Computed values

* AlSiP (space group P3m1), -3% biaxial strain in the (0001) plane: r2SCAN lowest optical phonon frequency at Γ (imaginary shown as negative) 97.22 cm-1, lattice thermal conductivity (κ_xx + κ_yy + κ_zz)/3 at 300 K 92.60 W/(m·K), lattice thermal conductivity perpendicular to the c axis at 300 K 96.05 W/(m·K), c-axis κ_lat at 300 K 85.72 W/(m·K), directionally averaged lattice thermal conductivity at 300 K without isotope scattering 93.76 W/(m·K)
* AgCu2Ga (space group P4/mmm, tetragonal): PBEsol (remark: doubtful: differences from other cells or methods may come from unequal k-meshes, smearings or other settings) lowest optical phonon frequency at Γ (imaginary shown as negative) 84.97 cm-1